1. Tl2AgInSb2Te2Se4 (C2/m): r²SCAN density 7.02 g/cm³, cohesive energy 2.80 eV/atom
2. mercurous molybdate (P2/c): r²SCAN density 6.88 g/cm³, energy above competing phases 27 meV/atom, cohesive energy 3.91 eV/atom
3. ZnGa3Al3 (R3): PBEsol density 5.13 g/cm³, energy above competing phases 34 meV/atom, states at Fermi level 0.35 per eV per atom
4. Al3Se4 (P-3m1): r2SCAN+rVV10 density 4.26 g/cm³, energy above competing phases 133 meV/atom, cohesive energy 3.96 eV/atom, states at Fermi level 0.17 per eV per atom
5. barium zirconium selenide (P63): r²SCAN density 5.22 g/cm³, energy above competing phases 38 meV/atom, cohesive energy 4.97 eV/atom
6. PmAl2Ge2 (P-3m1): PBEsol density 5.42 g/cm³, energy above competing phases -7 meV/atom, states at Fermi level 0.32 per eV per atom
7. ScPtH (P4/mmm): PBEsol density 10.74 g/cm³, energy above competing phases 122 meV/atom, states at Fermi level 0.54 per eV per atom
8. Y3Ni3InSb2 (Imm2): r²SCAN density 6.86 g/cm³, energy above competing phases 84 meV/atom, cohesive energy 4.52 eV/atom, states at Fermi level 0.88 per eV per atom
9. Ba2Zn5O7 (Cmc21): r²SCAN density 5.93 g/cm³, energy above competing phases 79 meV/atom, cohesive energy 4.15 eV/atom
10. Ta2VRe2 (I4mm): r²SCAN density 16.73 g/cm³, energy above competing phases 20 meV/atom, cohesive energy 7.48 eV/atom, states at Fermi level 0.27 per eV per atom
11. Hf2BeB3 (P-6m2): r²SCAN density 10.50 g/cm³, energy above competing phases 43 meV/atom, cohesive energy 6.69 eV/atom, states at Fermi level 0.23 per eV per atom
12. LaBe2B3O8 (Cc): r2SCAN+rVV10 density 4.63 g/cm³, energy above competing phases 65 meV/atom, cohesive energy 6.81 eV/atom
13. Zn8(NH2)8ClF7 (P1): r²SCAN density 2.70 g/cm³, energy above competing phases 25 meV/atom, cohesive energy 3.35 eV/atom
14. pyrochlore La2Ti2O7 (Fd-3m): r²SCAN density 5.69 g/cm³, cohesive energy 6.95 eV/atom [observed: La2Ti2O7 (monoclinic layered perovskite, P21): density 5.78 g/cm³ (theoretical density from unit cell)]
15. MgHf4Al4C7 (P-3m1): r²SCAN density 8.12 g/cm³, cohesive energy 6.51 eV/atom, states at Fermi level 0.17 per eV per atom
16. La2SnS4 (I-42d): r2SCAN+rVV10 density 5.24 g/cm³, cohesive energy 5.38 eV/atom